crystal	case	method	remark	result
hydroxylated hexagonal La<sub>2</sub>O<sub>3</sub>(0001) (10.0 OH/nm²)	surface O atom (bonded to H and 2 La; 0.2 Å above the adsorbate-free surface's top heavy atom) beside reacted F2 (split into 2 × F (on La)), surface coverage 0.83 nm⁻²	r²SCAN+rVV10	one of several forms of this termination; the surface is metastable, as it has a lower form; other products may be lower	internuclear distance of the oxygen-hydrogen bond 0.96 angstrom; O-La bond length (min) 2.43 angstrom; O-La bond length (max) 2.46 angstrom
α-cristobalite SiO<sub>2</sub>(101) with 4.9 Q³ silanols/nm²	surface O atom (bonded to H and Si, and to Ru of the adsorbate; level with the adsorbate-free surface's top heavy atom) beside the adsorbed product of the step O-Ru(C5H5)* + O3 → O-Ru(C5H5O3)* (earlier: RuCp2 binds at O-H and loses Cp as CpH), surface coverage 0.61 nm⁻²	r²SCAN+rVV10	the product may have lower forms	internuclear distance of the oxygen-hydrogen bond 0.97 angstrom; internuclear distance of the oxygen-silicon bond 1.66 angstrom; distance from surface O to the bonded Ru atom of the adsorbate 2.38 angstrom
clean Cu<sub>2</sub>O(111) surface	surface O atom (bonded to H and 3 Cu; 0.1 Å below the adsorbate-free surface's top heavy atom) beside reacted HBr (split into Br (on Cu) and H (on O)), surface coverage 0.81 nm⁻²	r²SCAN+rVV10	another termination may be more stable; the surface is metastable, as it has a lower form; includes a rearrangement of the slab; other products may be lower	internuclear distance of the oxygen-hydrogen bond 0.97 angstrom; O-Cu bond length (min) 1.85 angstrom; O-Cu bond length (max) 1.94 angstrom
hydroxylated m-HfO<sub>2</sub>(-111) surface with terminal OH, bridging OH and H<sub>2</sub>O coverages of 2.3, 2.3 and 2.3 nm⁻²	surface O atom (bonded to H and Hf, and to Si of the adsorbate; accepting an H bond from O, donating an H bond to Cl; 0.1 Å above the adsorbate-free surface's top heavy atom) beside reacted Si2Cl6 (split into Cl4Si2 (on O) and 2 × Cl (on Hf)), surface coverage 0.76 nm⁻²	r²SCAN+rVV10	other products may be lower	internuclear distance of the oxygen-hydrogen bond 0.98 angstrom; internuclear distance of the oxygen-hafnium bond 2.35 angstrom; distance from surface O to the bonded Si atom of the adsorbate 1.74 angstrom; accepted H-bond length (H···acceptor, O donor) 1.89 angstrom; d(H···Cl) of the donated H-bond 2.48 angstrom